First-principles data

1. Pt6IrMn in I4/mmm, -1.2% biaxial strain in the (001) plane: r2SCAN+rVV10 DOS within ~0.4 eV of EF 0.971 states/eV per atom, largest atomic spin magnetic moment 4.255 Bohr magnetons
2. GePb8C3 in P3m1: LDA DOS within ~0.4 eV of EF 0.428 states/eV per atom
3. Ba4W2SO7 in C2/m: GGA-PBEsol DOS within ~0.4 eV of EF 0.355 states/eV per atom, Hill shear modulus 48.18 GPa, Hill Young's modulus EH 127.3 GPa, VRH Poisson's ratio 0.321, isotropic aggregate VP 4.886 km s⁻¹, shear sound speed (polycrystalline) 2.509 km s⁻¹
4. VSe2 in P-3m1, no spin: LDA DOS within ~0.4 eV of EF 0.651 states/eV per atom, energy relative to the solution obtained from ferromagnetic initial spins 0.00 meV per V atom
5. ScSb2 in P4/nmm: rVV10 DOS within ~0.4 eV of EF 0.593 states/eV per atom
6. Sn5S3Se6Te in P3m1: HSE DOS within ~0.4 eV of EF 0.098 states/eV per atom
7. Cu2AuGeTe4 in Aem2: HSE DOS within ~0.4 eV of EF 0.308 states/eV per atom
8. SnVTa2Se8 in P3m1, -3% uniaxial strain along [11-20]: r²SCAN DOS within ~0.4 eV of EF 0.408 states/eV per atom, electron spin polarization in an energy window around EF 29.71 %, largest atomic spin magnetic moment 1.403 Bohr magnetons